DFT results

formula, space group, case, theory, result
trigonal LiSScTe, P3m1, -, HSE, lowest Γ-point phonon frequency excluding acoustic modes (imaginary reported as negative) 115.7 1/cm
Cs2RbInF4, P2/m, -, r²SCAN, lowest Γ-point phonon frequency excluding acoustic modes (imaginary reported as negative) -94.48 1/cm
LuAlTa2O8, Imm2, -, MACE-MPA-0 (machine-learned potential), lowest Γ-point phonon frequency excluding acoustic modes (imaginary reported as negative) 63.84 1/cm
trigonal SZr2, P-3m1, -, GGA-PBEsol, lowest Γ-point phonon frequency excluding acoustic modes (imaginary reported as negative) 130.0 1/cm
orthorhombic C4CuN3, Ima2, -, HSE06+D3, lowest Γ-point phonon frequency excluding acoustic modes (imaginary reported as negative) 55.59 1/cm
cubic Mo2Rh, Fd-3m, -, HISS, lowest Γ-point phonon frequency excluding acoustic modes (imaginary reported as negative) 61.50 1/cm
silicon-III, -, at 1.5 GPa, r²SCAN, lowest Γ-point phonon frequency excluding acoustic modes (imaginary reported as negative) 173.3 1/cm
cubic Pd3Zr, Pm-3m, -, HSE, lowest Γ-point phonon frequency excluding acoustic modes (imaginary reported as negative) 127.6 1/cm
VP2, C2/m, -, PET-OMAD-S (machine-learned potential), lowest Γ-point phonon frequency excluding acoustic modes (imaginary reported as negative) 225.3 1/cm
cubic AsCs2F6Rb, Fm-3m, -, PET-MAD-S 1.6 (machine-learned potential), lowest Γ-point phonon frequency excluding acoustic modes (imaginary reported as negative) -64.55 1/cm
orthorhombic Al6HfOs3Ti2, Imm2, -, PET-OMat-S (machine-learned potential), lowest Γ-point phonon frequency excluding acoustic modes (imaginary reported as negative) 59.42 1/cm
CaHN, I4mm, on the lattice of SrHN, r²SCAN, lowest Γ-point phonon frequency excluding acoustic modes (imaginary reported as negative) 44.51 1/cm; one-third of the trace of the high-frequency dielectric tensor 4.231; direction-averaged n(0) 2.057; double refraction (ne − no) -0.127
tetragonal CdCs2H4, I4/mmm, -, r²SCAN, lowest Γ-point phonon frequency excluding acoustic modes (imaginary reported as negative) -60.37 1/cm; one-third of the trace of the high-frequency dielectric tensor 4.093; direction-averaged n(0) 2.023; double refraction (ne − no) -0.168
tetragonal GeTiY, P4/nmm, on the lattice of YZrGe, PET-OMAD-S (machine-learned potential), lowest Γ-point phonon frequency excluding acoustic modes (imaginary reported as negative) 89.50 1/cm
hexagonal CsS2Sc, P6_3/mmc, at 3 GPa, r2SCAN+D3(BJ)-ATM, lowest Γ-point phonon frequency excluding acoustic modes (imaginary reported as negative) 55.25 1/cm; one-third of the trace of the high-frequency dielectric tensor 5.532; direction-averaged n(0) 2.352; double refraction (ne − no) -0.183
orthorhombic Ba6Ca2SrZn3, Cmm2, -1.5% biaxial strain in the (001) plane, GGA-PBEsol, lowest Γ-point phonon frequency excluding acoustic modes (imaginary reported as negative) 32.95 1/cm